DFT results

crystal; case; method; largest C-Rh-N angle [degrees]
gaseous Rh(CO)3(NO)⁻; doublet, anion of: tricarbonyl(nitrosyl)rhodium; ωB97X-D3(BJ); 125